According to DFT-HSE06, the nitrogen–sodium complex (N_O–Na_Mg) in magnesium monoxide (MgO) (charge -1, spin 1/2, about C4v symmetry, nucleus: Mg with 5 O at 2.09 to 2.14 Å and 1 N at 2.12 Å, 2.12 Å from the atom with the most spin, mean of 4 alike) (remark: the isotropic part lacks core polarization) has a ²⁵Mg principal hyperfine coupling constant of smallest magnitude of 3.11 MHz, a ²⁵Mg A-tensor eigenvalue ranked second by absolute value of 3.67 MHz and a principal value of A(²⁵Mg) with the greatest magnitude of 3.77 MHz. At the DFT-HSE06 level, the magnesium–tungsten complex (Mg_Hf–W_Hf) in m-hafnium(IV) oxide (charge -1, spin 1/2, about C1 symmetry, nucleus: Mg with 7 O at 2.04 to 2.46 Å, part of the defect, 3.19 Å from the atom with the most spin) (remark: the isotropic part lacks core polarization) shows a ²⁵Mg principal hyperfine coupling constant of smallest magnitude of -1.54 MHz, a ²⁵Mg A-tensor eigenvalue ranked second by absolute value of -1.55 MHz and a principal value of A(²⁵Mg) with the greatest magnitude of -2.10 MHz. According to DFT-HSE06, the lithium–magnesium complex (Li_Al–Mg_Al) in aluminium nitride (AlN) (charge 0, spin 3/2, about Cs symmetry, nucleus: Mg with 4 N at 2.00 to 2.08 Å, part of the defect, 2.08 Å from the atom with the most spin) (remark: the isotropic part lacks core polarization) has a ²⁵Mg principal hyperfine coupling constant of smallest magnitude of -0.03 MHz, a ²⁵Mg A-tensor eigenvalue ranked second by absolute value of 1.37 MHz and a principal value of A(²⁵Mg) with the greatest magnitude of 1.43 MHz. According to DFT-HSE06, the magnesium–tantalum complex (Mg_Zr–Ta_Zr) in monoclinic zirconium(IV) oxide (charge 0, spin 1/2, about C1 symmetry, nucleus: Mg with 6 O at 2.08 to 2.24 Å, part of the defect, 2.18 Å from the atom with the most spin) (remark: this charge is never the stable one; the isotropic part lacks core polarization) has a ²⁵Mg principal hyperfine coupling constant of smallest magnitude of 1.60 MHz, a ²⁵Mg A-tensor eigenvalue ranked second by absolute value of 2.38 MHz and a principal value of A(²⁵Mg) with the greatest magnitude of 2.39 MHz. At the DFT-HSE06 level, the magnesium–silicon complex (Mg_Al–Si_Al) in θ-aluminum(III) oxide (space group C2/m, no. 12) (charge +1, spin 1/2, on the Al site with 4 O at a mean 1.77 Å and the Al site with 6 O at a mean 1.93 Å, about C1 symmetry, nucleus: Mg with 6 O at 1.98 to 2.12 Å, part of the defect, 2.12 Å from the atom with the most spin) (remark: HSE06, which gave the structure, may spread the hole too far; the isotropic part lacks core polarization) shows a ²⁵Mg principal hyperfine coupling constant of smallest magnitude of 1.12 MHz, a ²⁵Mg A-tensor eigenvalue ranked second by absolute value of 1.85 MHz and a principal value of A(²⁵Mg) with the greatest magnitude of 1.86 MHz.